Calculated properties

When CsF2 (I4/mmm, #139) is calculated with r2SCAN meta-GGA, the volume is 21.2 Å³/atom.
When HfTaNb (P4/nmm, #129) is calculated with DFT (PBEsol), the volume is 18.8 Å³/atom.
We ran GFN1-xTB (tight binding) on In6Al3GaP10 (C2, #5) and found that its volume is 24.4 Å³/atom.
When TaPt (Cmcm) is calculated with PET-MAD-S 1.6 (machine-learned potential), the volume is 16.5 Å³/atom.